PbInHf6 (#187) | r²SCAN | ρ: 13.28 g/cm³ | mean nearest-neighbour distance: 3.126 angstrom | unit cell dimension a: 6.273 angstrom | unit cell dimension c: 5.114 angstrom | average bond length from In to its 12 closest atoms: 3.136 angstrom | average bond length from Pb to its 12 closest atoms: 3.138 angstrom
Ag3ScAsPO8 (#8) | HSE06 (remark: doubtful: two programs disagree under PBEsol) | average bond length from As to its 4 closest atoms: 1.691 angstrom
XA-type CoFe2Si | WC | density of states N(E) averaged over approximately E_F ± 0.4 eV: 0.594 states/eV per atom | spin polarization near E_F: 3.70 % | largest atomic spin magnetic moment: 2.544 μ_B
MoO2Cl2, sheet | r2SCAN+rVV10 | electron affinity: 5.64 eV